Computed values

r2SCAN meta-GGA gives Ta₂NiGa₃ (P6₃/mmc) a real part of the dielectric function at 633 nm of 8.7 and an ε2 at 633 nm of 18.
r2SCAN meta-GGA predicts that LaMgNiCd (Cmc21) has a real part of the dielectric function at 633 nm of 1.5 and an ε2 at 633 nm of 27.
r2SCAN meta-GGA gives Cu₃TiTe₂Se₂ (Cmm2) a real part of the dielectric function at 633 nm of 11 and an ε2 at 633 nm of 1.5.
r2SCAN meta-GGA predicts that Y₃Mg₃Rh₂Ir (P6̄2m) has a real part of the dielectric function at 633 nm of -4.0 and an ε2 at 633 nm of 21.
r2SCAN meta-GGA predicts that SrMgAg₄Sn₂ (R3̄m) has a real part of the dielectric function at 633 nm of -1.3 and an ε2 at 633 nm of 22.
r2SCAN meta-GGA predicts that Zr2PdGa3 (P63/mmc) has a real part of the dielectric function at 633 nm of 4.3 and an ε2 at 633 nm of 18.
r2SCAN meta-GGA gives SrPa4O10 (I4/mmm) a real part of the dielectric function at 633 nm of 3.6 and an ε2 at 633 nm of 0.47.
r2SCAN meta-GGA predicts that Sc₄CO₃ (Pm3̄m) has a real part of the dielectric function at 633 nm of -3.4 and an ε2 at 633 nm of 2.4.
r2SCAN meta-GGA predicts that VRh₂Pt (P4/mmm) has a real part of the dielectric function at 633 nm of -12 and an ε2 at 633 nm of 48.
r2SCAN meta-GGA gives Zr₂S₃ (P2₁/m) a real part of the dielectric function at 633 nm of 0.47 and an ε2 at 633 nm of 3.4.
r2SCAN meta-GGA gives Ca₄Cu₂Ag₅ (P2/m) a real part of the dielectric function at 633 nm of -12 and an ε2 at 633 nm of 11.
r2SCAN meta-GGA predicts that TaNiRh (P63/mmc) has a real part of the dielectric function at 633 nm of 7.8 and an ε2 at 633 nm of 17.
r2SCAN meta-GGA gives Pd₆Ag₅Au (C2/m) a real part of the dielectric function at 633 nm of -6.5 and an ε2 at 633 nm of 16.
r2SCAN meta-GGA predicts that NiRh₄Ir₅ (P4/mmm) has a real part of the dielectric function at 633 nm of -30 and an ε2 at 633 nm of 37.
r2SCAN meta-GGA gives Y₈Ge₃Se₄S (R3̄m) a real part of the dielectric function at 633 nm of 5.5 and an ε2 at 633 nm of 9.0.
r2SCAN meta-GGA gives Hf₄ZrIn (C2/m) a real part of the dielectric function at 633 nm of -2.9 and an ε2 at 633 nm of 20.